## CoAl (space group Pm-3m), $\mathrm{P_{i}}$ defect, most stable position, P coordination: 4 Co + 4 Al
DFT-r2SCAN results
remark: run without spin, though r2SCAN would give the crystal moments
minimum P-Co distance: 1.99 Å
minimum P-Al distance: 2.11 Å
shortest distance from P to any Al site of the undistorted host lattice: 1.55 Å